Formula; Functional; Remark; Reaction energy relative to isolated adsorbed species, without coadsorbate interactions [eV]
reaction SiHCl2* → SiCl2* + H* on Si-terminated ZrSi2(021) (axes c < a < b); r²SCAN+rVV10//rev-vdW-DF2; not checked against measurements; -0.45